transition state in the aqueous cleavage of the Ge-H bond of Ge(GeH3)(SiH3)2-H (a cluster model of SiGe) by water, 3 further explicit waters, in pure water, direct path with no adduct; at this point: Ge-O forms, Ge-H breaks and H transfer | ωB97M-V/SMD//B3LYP-D4 | Wiberg bond index of the Ge–H bond to the leaving group: 0.50 | charge of the central Ge in Knizia's intrinsic atomic orbital scheme: 0.19 e | partial charge on the leaving hydrogen from intrinsic atomic orbital analysis: -0.30 e | Wiberg index for the partially formed Ge-O bond: 0.37